Computed values

With r2SCAN+rVV10, we obtain for TiSb3S8 (space group R-3m) (at 600 K) a frequency at which the normalised accumulated lattice thermal conductivity for 100 nm crystallites reaches 50% of 44 1/cm and a frequency at which the normalised accumulated lattice thermal conductivity for 100 nm crystallites reaches 90% of 137 1/cm.
With r2SCAN+rVV10, we obtain for orthorhombic silver aluminum ditelluride (space group Pmn2<sub>1</sub>) (300 K) a frequency at which the normalised accumulated lattice thermal conductivity for 100 nm crystallites reaches 50% of 50 1/cm and a frequency at which the normalised accumulated lattice thermal conductivity for 100 nm crystallites reaches 90% of 127 1/cm.